Calculated properties

crystal & method & activation energy (E$_{a}$) relative to the adsorbed reactant state [eV] \\
\hline
CNH$_{2}$* → CNH* + H* on Ru(10$\bar{1}$1) & RPBE//rev-vdW-DF2 & 1.27 \\
Si-transfer step from adsorbed SiCH3 to the Mo(110) surface, SiCH3* → CH3* + Si* & RPBE//rev-vdW-DF2 & 1.48 \\